Simulation summary

r2SCAN+rVV10 run on C5H6NO3P in Pna21 finished: electron mass (along a) = 2.3 m_e, electron mass (along c) = 3.3 m_e, electron mass (along b) = 7.9 m_e
DFT (r2SCAN) run on Ga9Pt2Tb3 in Immm finished: mean Bader basin volume (Tb) = 17.3 Å³, mean Bader basin volume (Pt) = 23.2 Å³, mean Bader basin volume (Ga) = 17.5 Å³
DFT (r2SCAN) run on La2Al3 in Fdd2 finished: electrons per atom (filled shells, La 5d) = 2.2, band centre from the Fermi level (filled shells, La 5d) = -1.56 eV, electrons per atom (filled shells, La 4f) = 0.1, band centre from the Fermi level (filled shells, La 4f) = -1.09 eV, electrons per atom (filled shells, Al 3p) = 2.1, band centre from the Fermi level (filled shells, Al 3p) = -2.15 eV
hybrid DFT (HSE06) run on CaFeSi4O10 in P4/ncc finished: calculated band gap = 4.32 eV
DFT (r2SCAN) run on β-Dy2B4O9 finished: elastic constant (C45) = -10.8 GPa, elastic constant (C46) = -3.1 GPa, elastic constant (C56) = -31.1 GPa
DFT (r2SCAN) run on Ba2Mg15In2 in R-3m finished: permittivity at 633 nm (ε1) = -23, permittivity at 633 nm (ε2) = 21
DFT (r2SCAN) run on CaAgP in F-43m finished: formation energy = -0.78 eV/atom
hybrid DFT (HSE06) run on HgK2F5 in C2/c finished: calculated band gap = 1.55 eV